Computed values

a 4-layer stack of GaSe in AbbA CaaC AbbA BaaB stacking (sites lettered from the bottom, anions in capitals) was studied in rev-vdW-DF2 with spin-orbit coupling (remark: not checked against measurements), where its layer-resolved CBM weight (layer 1, numbered bottom to top) equals 21 %, its layer-resolved CBM weight (layer 2, numbered bottom to top) equals 29 %, its layer-resolved CBM weight (layer 3, numbered bottom to top) equals 29 % and its layer-resolved CBM weight (layer 4, numbered bottom to top) equals 21 %.
Within HSE06 on r2SCAN+rVV10 geometries, a GaS multilayer of 4 layers with stacking sequence AbbA, CaaC, AbbA, BccB (site order: bottom to top, uppercase = anion) (remark: not checked against measurements) is found to have a layer-resolved CBM weight (layer 1, numbered bottom to top) of 9 %, a layer-resolved CBM weight (layer 2, numbered bottom to top) of 38 %, a layer-resolved CBM weight (layer 3, numbered bottom to top) of 38 % and a layer-resolved CBM weight (layer 4, numbered bottom to top) of 16 %.